When AsN$_{6}$PZn$_{4}$ (space group No. 8) is calculated with PET-OMAD-S (machine-learned potential), the atomic volume is 11 Å^3/atom.
We ran r²SCAN-L on AsAu$_{3}$S$_{4}$ (space group No. 31) and found that its formation energy is 0.0 eV/atom.
When ZrSn2S3Se3 (space group P3m1) (on the lattice of ZrPt2S3Se3) is calculated with HSE06+D3(BJ) (remark: doubtful: the gap is so narrow that the bands may be crossed or inverted), the calculated minimum vertical band gap is 1.325 eV.
When Be$_{3}$HgTe$_{6}$Zn$_{2}$ (space group No. 156) is calculated with GGA-PBEsol, the bulk modulus B$_{0}$ is 52 GPa.
We ran HSE on BeCdSeTe (space group No. 25) (biaxial ε$_{∥}$ = +1%, (100) plane) and found that its lattice parameter along the a axis is 4.015 Å, its cell length b is 4.171 Å, its lattice constant c is 6.123 Å, its crystallographic density D$_{x}$ is 5.311 g cm⁻³, its mean nearest-neighbor separation is 2.450 Å and its shortest center-to-vertex distance in the Te coordination polyhedron is 2.477 Å.
When Ge$_{2}$HfO$_{8}$Si (space group No. 65) is calculated with GGA-PBEsol (remark: without LO-TO splitting), the maximum zone-center phonon frequency (no LO-TO splitting) is 853 cm⁻¹.
When SnY$_{2}$Zn$_{6}$ (space group No. 164) is calculated with BEEF-vdW (remark: doubtful: it includes the strain energy of another functional's geometry), the formation energy is -0.3 eV/atom.
When BaO$_{6}$PRh (space group No. 149) is calculated with optPBE-vdW, the formation energy is -1.9 eV/atom.